{"compound": "Ge2MgO6Zn", "space_group": "R3", "method": "GGA-PBE", "calculated band gap [eV]": 2.72}